Computed values

Within r2SCAN+rVV10, the etch step (*Si)(*SiH)2SiH + HF(g) → (*Si)(*SiH)2SiF + H2(g) (HF replacing H) on H/Si(110) at a coverage of one H on every top-layer Si atom (simulation box with 1.25 nm² in-plane area) (remark: not checked against measurements) is found to have a pre-reaction adsorption energy (negative = favorable) of -0.13 eV, an E(separated products) − E(separated reactants) of -1.01 eV, an E(adsorbed products) − E(separated reactants) of -1.04 eV and an energy required to desorb the volatile reaction product of 0.03 eV.